Compound & Space group & System & Theory & Result \\
\hline
Ru3Rh3Pt4Ge2 & P3m1 & - & r²SCAN+rVV10 & atomic volume 14 Å³/atom \\
trigonal GaAg$_4$Pt$_4$ & P-3m1 & - & r2SCAN & shear modulus G 47 GPa; Young modulus 129 GPa \\
monoclinic Al2Zn2LiAsS4 & C2 & P_S center & the study of a defect (r²SCAN, along one configuration coordinate) & RT width of the acceptor PL band 0.40 eV; Huang–Rhys parameter S of the defect center 13.1 \\
rhombohedral Y$_2$CI$_2$ & R-3m & H interstitial (H$_{\mathrm{i}}$) & the study of a defect (r²SCAN+rVV10, against HSE06's band edges) & defect formation enthalpy at mid-gap E$_F$ under the growth conditions most favourable to the defect -0.08 eV \\
orthorhombic Ni$_{20}$Mo$_3$B$_6$ & Imm2 & (101) surface, no spin & r2SCAN & E$_{surf}$ 2.7 J/m^2 \\
rhombohedral FeBi$_2$NaO$_6$ & R3 & - & r²SCAN+U+rVV10 & atomic volume 13 Å³/atom \\
orthorhombic GaScTe$_3$ & Cmc2$_1$ & - & r2SCAN & ρ$_{calc}$ 5.10 g/cm3; E$_{compound}$ − E$_{competing}$ phases 21 meV/atom; cohesive energy E$_c$ 3.65 eV/atom \\
orthorhombic Sn$_{11}$RhBiGe$_3$O$_{32}$ & Fmm2 & - & HSE06 & computed bandgap energy 1.3 eV \\
monoclinic Sc$_4$Ca$_3$O$_9$ & C2/m & - & HSE06 & computed bandgap energy 4.6 eV \\
CdP2H & P2/c & - & r2SCAN & E$_{compound}$ − E$_{competing}$ phases 38 meV/atom \\
rhombohedral Hf$_3$CsN$_4$ & R-3m & - & r2SCAN & atomic volume 14 Å³/atom \\
hexagonal Ni$_5$CoGe$_3$ & P6$_3$/mcm & - & r2SCAN & total magnetic moment per atom 0.1 μB/atom \\
hexagonal SnMgNa$_2$ & P6$_3$/mmc & (0001) surface & r2SCAN & E$_{surf}$ 0.2 J/m^2 \\
Ag2MgHfO4 & P2/m & - & r2SCAN & atomic volume 14 Å³/atom \\
tetragonal Th$_{16}$Ni$_{15}$CuN$_{32}$ & I4/m & - & r2SCAN & total magnetic moment per atom 0.0 μB/atom \\
rhombohedral Sn$_{26}$Pd$_{27}$Ti$_{25}$ & R3 & neutral missing Sn atom (v$_{\mathrm{Sn}}$) & r2SCAN & change in net magnetic moment per vacancy 0.51 μ_B \\
Ta3W2In & P4/nmm & - & r2SCAN & computed bandgap energy 0.0 eV \\
cubic GaPtMg$_2$ & F-43m & (110) surface & r2SCAN & vacuum work function 3.7 eV \\
TlCu2Se2 & I4/mmm & - & r2SCAN & atomic volume 21 Å³/atom \\
rhombohedral Ga$_7$Cs$_2$Te & R-3m & - & r²SCAN+rVV10 & ρ$_{calc}$ 4.96 g/cm3; E$_{compound}$ − E$_{competing}$ phases -2 meV/atom; cohesive energy E$_c$ 2.92 eV/atom; Fermi-level density of states 0.17 per eV per atom \\
tetragonal ZnTiGe & I4/mmm & (112) surface, slab: large & RPBE & RPBE-calculated fluorine adsorption energy ΔE_F* -1.29 eV \\
Co4IrPt4 & I4/mmm & - & r2SCAN & maximum local magnetic moment 2.25 μ_B; μ_0M_s 1.03 T; abs((N_↑ − N_↓)/(N_↑ + N_↓)) at E$_F$ 50 %; energy of the lowest non-ferromagnetic order relative to the ferromagnetic state 8 meV per magnetic atom \\
triclinic Sr$_3$P$_4$O$_{13}$ & P-1 & - & r2SCAN & bulk modulus 62 GPa \\
trigonal Hf$_2$Sc$_2$LuCsN$_6$ & P-3m1 & - & r2SCAN & ρ$_{calc}$ 8.53 g/cm3; E$_{compound}$ − E$_{competing}$ phases 21 meV/atom; cohesive energy E$_c$ 6.34 eV/atom \\